We ran PBEsol on randomly distributed substitutional S on Al sites in nickel monoaluminide (NiAl) in #221 (6% of Al sites, equivalent to 2.8 per 100 total lattice sites) and found that its density of states at the Fermi level is 0.39 states/(eV atom).
When a free-standing 1.14 nm thick (001) film of TaP in I41md (8 atomic layers, unlike faces with the top one Ta-terminated, with 9 F atoms/nm² adsorbed in an ordered layer on the top face) is calculated with PBEsol on rescaled r2SCAN geometries, the density of states at the Fermi energy per conductor atom is 0.359 states/(eV atom).
When randomly distributed substitutional Ag on Mo sites in molybdenum (Mo) in #229 (concentration of 12.0 per 100 host sites) is calculated with LDA on PBEsol geometries, the density of states at the Fermi level is 0.67 states/(eV atom).
When randomly distributed substitutional Co on Ni sites in nickel disilicide (NiSi₂) in #225 (9% of Ni sites, equivalent to 2.9 per 100 total lattice sites) is calculated with r2SCAN on PBEsol geometries, the density of states at the Fermi level is 0.24 states/(eV atom).
When an isolated [001] nanowire with a diameter of 0.43 nm, made of palladium monosilicide (PdSi) in #62 (6 atoms per unit cell, composition Pd₃Si₃) is calculated with PBEsol + non-self-consistent spin-orbit coupling on rescaled r2SCAN geometries (remark: partly reconstructed from the ideal cut), the broadened density of states at the Fermi level (E_F in the band gap) is 0.0001 states/(eV atom).
When a freestanding 0.85 nm thick membrane with (11-20) surface orientation, made of IrAl₃ in #194 (4-atomic-layer-thick film) is calculated with PBEsol on rescaled r2SCAN geometries, the density of states at the Fermi level is 0.272 states/(eV atom).
When a free-standing 1.17 nm diameter [100] nanowire of AuAl2 in Fm-3m (36 atoms per repeat, as Al24Au12) is calculated with PBEsol + non-self-consistent spin-orbit coupling on rescaled r2SCAN geometries (remark: partly reconstructed from the ideal cut), the density of states at the Fermi level is 0.638 states/(eV atom).
We ran LDA on PBEsol geometries on vacancies created by randomly removing Si atoms in titanium monosilicide (TiSi) in #62 (12% Si-site defects, equivalent to 6.2 in every 100 lattice sites, spins initialized ferromagnetically) (remark: relaxed without spin) and found that its density of states at the Fermi level is 0.73 states/(eV atom).
We ran r2SCAN on PBEsol geometries on randomly placed interstitial O atoms in Ni2Al3 in P-3m1 (3.0 per 100 lattice sites, begun near sites of Ni, with those atoms pushed between the sites instead) (remark: not fully relaxed) and found that its density of states at the Fermi level is 0.28 states/(eV atom).
We ran r2SCAN on PBEsol geometries on vacancies created by randomly removing Si atoms in iron disilicide (FeSi₂) in #123 (9% Si-site defects, equivalent to 6.2 in every 100 lattice sites, spins initialized ferromagnetically) (remark: not fully relaxed; this functional tends to overestimate metals' moments) and found that its density of states at the Fermi level is 0.28 states/(eV atom).
When randomly placed S atoms on Al sites in Al in Fm-3m (12.0 per 100 lattice sites) is calculated with r2SCAN on PBEsol geometries (remark: the lattice partly rebuilt itself on relaxing; a cell changed shape, which a film might not allow), the density of states at the Fermi level is 0.35 states/(eV atom).
We ran PBEsol + non-self-consistent spin-orbit coupling on rescaled r2SCAN geometries on a free-standing 3.95 nm thick (110) film of OsSi in Pm-3m (19 atomic layers) and found that its density of states at the Fermi level is 0.219 states/(eV atom).
When randomly distributed substitutional Zn on Rh sites in rhodium metal (Rh) in #225 (concentration of 5.8 per 100 host sites) is calculated with r2SCAN on PBEsol geometries, the density of states at the Fermi level is 1.2 states/(eV atom).
We ran PBEsol on atomic site-swapping disorder in AlZr in #63 (long-range order parameter S = 0.00, with 1 fully ordered and 0 fully disordered) (remark: the lattice partly rebuilt itself on relaxing; a cell changed shape, which a film might not allow) and found that its density of states at the Fermi level is 0.74 states/(eV atom) and its excess energy per atom over the defect-free crystal is 0.191 eV per atom.
We ran LDA on PBEsol geometries on randomly distributed substitutional Mo on W sites in tungsten carbide (WC) in #187 (24% of W sites, equivalent to 11.8 per 100 total lattice sites) and found that its density of states at the Fermi level is 0.18 states/(eV atom).
When an isolated [100] nanowire with a diameter of 1 nm, made of nickel (Ni) in #225 (26 atoms per period) is calculated with RPBE on rescaled PBEsol geometries (remark: a lower magnetic state may have been missed), the density of states at the Fermi level is 1.73 states/(eV atom).
We ran r2SCAN on an isolated [110] nanowire with a diameter of 0.44 nm, made of Al₃Ru₂ in #139 (5 atoms per unit cell, composition Al₃Ru₂) (remark: magnetic here, unlike the bulk, perhaps spuriously; functionals differ widely on its moments; its moments gain little, and may vanish with more k-points) and found that its density of states at the Fermi level is 0.848 states/(eV atom).
We ran PBEsol on rescaled r2SCAN geometries on a freestanding 0.7 nm thick membrane with (110) surface orientation, made of niobium (Nb) in #229 (slab of 3 atomic layers, ordered N adlayer (6.4 atoms/nm²) on the top surface) and found that its density of states at the Fermi energy per conductor atom is 1.07 states/(eV atom).
When a free-standing 0.84 nm thick (11-20) film of Pd2Al3 in P-3m1 (4 atomic layers) is calculated with PBEsol + non-self-consistent spin-orbit coupling on rescaled r2SCAN geometries, the density of states at the Fermi level is 0.383 states/(eV atom).
We ran PBEsol on rescaled r2SCAN geometries on an isolated [111] nanowire with a diameter of 0.57 nm, made of AlOs in #221 (10 atoms per unit cell, composition Al₅Os₅) (remark: partly reconstructed from the ideal cut; functionals differ widely on its moments) and found that its density of states at the Fermi level is 0.877 states/(eV atom).
We ran r2SCAN on an isolated [110] nanowire with a diameter of 1.54 nm, made of tantalum (Ta) in #229 (48 atoms per period) (remark: magnetic here, unlike the bulk, perhaps spuriously; functionals differ widely on its moments) and found that its density of states at the Fermi level is 0.982 states/(eV atom).
We ran r2SCAN on a freestanding 1.8 nm thick membrane with (100) surface orientation, made of hafnium nitride (HfN) in #225 (8-atomic-layer-thick film) and found that its density of states at the Fermi level is 0.268 states/(eV atom).
We ran r2SCAN on PBEsol geometries on randomly distributed substitutional Cu on Al sites in Al₃Cu₂ in #164 (10% of Al sites, equivalent to 6.0 per 100 total lattice sites) and found that its density of states at the Fermi level is 0.23 states/(eV atom).
When randomly distributed substitutional Si on Co sites in dicobalt silicide (Co₂Si) in #62 (18% Co-site defects, equivalent to 12.0 in every 100 lattice sites, spins initialized ferromagnetically) is calculated with r2SCAN on PBEsol geometries (remark: any ferromagnetism of this host is weak, and may not be real; a cell changed shape, which a film might not allow; this functional tends to overestimate metals' moments), the density of states at the Fermi level is 0.45 states/(eV atom).
We ran PBEsol on rescaled r2SCAN geometries on an isolated [100] nanowire with a diameter of 0.63 nm, made of diplatinum silicide (Pt₂Si) in #139 (8 atoms per unit cell, composition Pt₅Si₃) (remark: partly reconstructed from the ideal cut) and found that its broadened density of states at the Fermi level (E_F in the band gap) is 0.204 states/(eV atom).
When a freestanding 1.19 nm thick membrane with (111) surface orientation, made of silver (Ag) in #225 (slab of 5 atomic layers, ordered H adlayer (6.9 atoms/nm²) on the top surface) is calculated with RPBE on rescaled r2SCAN geometries, the density of states at the Fermi energy per conductor atom is 0.286 states/(eV atom).
When atomic site-swapping disorder in triniobium aluminide (Nb₃Al) in #223 (long-range order parameter S = 0.00, with 1 fully ordered and 0 fully disordered) is calculated with PBEsol, the density of states at the Fermi level is 0.89 states/(eV atom) and the excess energy per atom over the defect-free crystal is 0.136 eV per atom.
When a freestanding 1.22 nm thick membrane with (100) surface orientation, made of AlPt in #198 (10 atomic layers thick, Al/Pt termination on both sides, each cut 0.92 Å above the adjacent Al/Pt layer, ordered F adsorption on the top side at a coverage of 4.2 atoms/nm²) is calculated with r2SCAN, the density of states at the Fermi energy per conductor atom is 0.225 states/(eV atom).